Computed values

[HSE06+SOC] B for Si in plane 1 (site 3, with 2 Ti, 2 Ge and 2 Si as neighbours) at a contact of amorphous Ti0.33(Si,Ge)0.67 on Si0.5Ge0.5, sample 4: dopant segregation energy referenced to the bulk = -0.59 eV, electron SBH shift = 0.098 eV
[HSE06+SOC] substitutional Ga on Si site 2 of plane 5, with 4 Si nearest neighbors, in sample 1 of an amorphous Ti₀.₅₀Si₀.₅₀ contact to Si: dopant segregation energy referenced to the bulk = -0.81 eV, electron SBH shift = 0.856 eV
[HSE06 (VASP, unrelaxed)] Si₀.₅Ge₀.₅/amorphous Ti₀.₅₀(Si,Ge)0.50 interface (sample 15) with P in place of Si at site 1 of layer 1 (neighboring atoms: 3 Ge and 1 Si): dopant segregation energy referenced to the bulk = -0.75 eV, electron SBH shift = -0.660 eV
[HSE06+SOC] Sb for Si in plane 2 (site 2, with 1 Ti and 4 Si as neighbours) at a contact of amorphous Ti0.50Si0.50 on Si, sample 7: dopant segregation energy referenced to the bulk = -0.86 eV, electron SBH shift = -0.220 eV
[r2SCAN (our DFT code, unrelaxed, k points: 4)] P for Si in plane 2 (site 2, with 1 Ti and 4 Si as neighbours) at a contact of amorphous Ti0.50Si0.50 on Si, sample 7: dopant segregation energy referenced to the bulk = -0.56 eV, electron SBH shift = -0.230 eV
[HSE06 (VASP, unrelaxed, k points: 2)] As for Si in the film (site 3, with 7 Ti and 2 Si as neighbours) at a contact of amorphous Ti0.50(Si,Ge)0.50 on Si0.5Ge0.5, sample 2: dopant segregation energy referenced to the bulk = -0.89 eV, electron SBH shift = -0.04 eV
[HSE06+SOC] substitutional As on Si site 11 (5 Ti and 2 Si neighbors) in the film of the amorphous Ti₀.₅₀Si₀.₅₀/Si contact (sample 6): dopant segregation energy referenced to the bulk = -0.29 eV, electron SBH shift = -0.009 eV
[r2SCAN (VASP, unrelaxed, k points: 2)] B for Si in plane 1 (site 3, with 4 Ti and 2 Si as neighbours) at a contact of amorphous Ti0.50Si0.50 on Si, sample 7: dopant segregation energy referenced to the bulk = -0.52 eV, electron SBH shift = 0.08 eV
[r2SCAN (our DFT code, unrelaxed, k points: 4, spin orbit: False)] substitutional Sn on Si site 1 (6 Ti and 2 Si neighbors) in the film of the amorphous Ti₀.₅₀Si₀.₅₀/Si contact (sample 11): dopant segregation energy referenced to the bulk = 0.56 eV, electron SBH shift = 0.004 eV
[r2SCAN (VASP, unrelaxed, k points: 4, spin orbit: False)] In-for-Ge substitution at plane 4, site 3 (2 Ge + 2 Si coordination) in a-Ti₀.₅₀(Si,Ge)0.50-on-Si₀.₅Ge₀.₅ contact sample 10: dopant segregation energy referenced to the bulk = -0.24 eV, electron SBH shift = 0.539 eV